When Ge-doped BaZrO3 perovskite (1 Ge replacing Zr per 8 f.u.) (stress-free, space group Pm-3m, pseudocubic axes a ≤ b ≤ c) is calculated with PBEsol on r2SCAN+rVV10 geometries (remark: not checked against measurements; its symmetry isn't settled), the mean Born effective charge of Ba along a is 2.75 e, the mean Born effective charge of Ba along b is 2.75 e, the mean Born effective charge of Ba along c is 2.75 e, the mean Born effective charge of Zr along a is 6.08 e, the mean Born effective charge of Zr along b is 6.08 e and the mean Born effective charge of Zr along c is 6.08 e.